With DFT (PBEsol), we obtain for neutral interstitial Al in LaAlTa₂O₈ (#8) (supercell size: 24 atoms, reference: pure elements) a formation energy of 1.33 eV.
Calculations on SrAgTaS4 (P21/m) with r2SCAN meta-GGA yield a lattice constant a of 6.224 Å, a lattice constant b of 7.357 Å, a lattice constant c of 7.957 Å, a density of 4.732 g/cm³, a mean distance to the nearest neighbour of 2.414 Å and a β of the conventional cell of 103.6 °.